Calculated properties

## Al2GeS (I-42d), (110) facet, sites: 1
RPA, on RPBE's structures results
adsorption energy ΔE_ads of H at the random-phase approximation (RPA) level: -0.07 eV

## Mg2SeS (P-4m2)
r2SCAN, harmonic results
lowest Γ-point optical phonon frequency (r2SCAN, negative if imaginary): 108 cm-1
highest optical phonon frequency at the Gamma point calculated with r2SCAN without LO/TO splitting: 332 cm-1
lowest cell-doubling phonon frequency (r2SCAN, negative if imaginary): 61 cm-1
r2SCAN imaginary soft-mode frequency (most negative value, 0 if none): 0 cm-1
highest phonon frequency calculated with r2SCAN: 395 cm-1
phonon DOS centroid (r2SCAN): 219 cm-1

## BaMg2O3 (P-3m1)
DFT (r2SCAN) results
calculated smallest direct gap: 2.24 eV

## Sc2Zr3Ge4 (scandium zirconium germanide) (P21/c)
DFT (PBEsol) results
calculated VBM–CBM gap: 0.00 eV

## Ag16CdZn7Si8Se32 (I-4)
r2SCANh results
magnetic moment per atom: 0.00 μB per atom

## Zn16Hf15VO48 (zinc hafnium vanadium oxide) (P1)
DFT (r2SCAN) results
shear modulus G: 77 GPa
Young's modulus of elasticity: 204 GPa

## Cu8Sn3WSe4S8 (Cm)
DFT (r2SCAN) results
mass density: 5.43 g/cc
energy relative to competing phases: 104 meV/atom
cohesion energy: 3.79 eV atom⁻¹

## 312 MAX phase Ti3GeC2, (0001) facet
DFT (r2SCAN) results
specific surface energy: 2.60 J/m²

## Zr6Nb6C11 (zirconium niobium carbide) (C2/m), (22-1) facet
DFT (r2SCAN) results
work function φ: 3.17 eV

## Gd3AlO (Pm-3m), (111) surface
DFT (r2SCAN) results
work function φ: 3.53 eV

## BiNi4O8 (R-3m)
DFT (r2SCAN) results
mass density: 5.99 g/cc
cohesion energy: 4.37 eV atom⁻¹

## ZnHfN2 (zinc hafnium nitride) (P3m1), Se_i defect
r2SCAN, against HSE06's band edges results
donor transition level below the conduction band minimum: 2.15 eV
E_A − E_V: 2.42 eV
distance of the deepest charge transition level from the closer band edge: 1.20 eV